formula & space group & theory & energy of mixing ΔE_mix (reference states: MgB2 and TiB2, both in space group P6/mmm) [meV atom⁻¹] & Poisson's ratio (Voigt–Reuss–Hill average) & aggregate compressional wave velocity V_P [km/s] & polycrystalline transverse sound velocity [km/s] & Debye temperature derived from elastic moduli [K] \\
\hline
MgTiB4 & Immm & DFT (PBE) & 73.40 & 0.145 & 11.17 & 7.197 & 1130 \\